Formula; Case; Method; Sphere-integrated magnetic moment on the B after 4.53 fs [μB]; Sphere-integrated magnetic moment on the B after 8.9 fs [μB]; Sphere-integrated magnetic moment on the B after 15.17 fs [μB]; Sphere-integrated magnetic moment on the B after 21.81 fs [μB]; Sphere-integrated magnetic moment on the B after 32.14 fs [μB]; Sphere-integrated magnetic moment on the B after 49.56 fs [μB]
unsupported monolayer h-BN; recoil ejection of B from the surface, initial kinetic energy 20.46 eV on the highest B atom (B-N bonds to the surface: 3), velocity 50° from the outward normal at a random open azimuth, 4.06 nm² cell, 0 K, one trajectory; r2SCAN molecular dynamics; 0.00; 0.38; 0.02; 0.02; 0.03; 0.33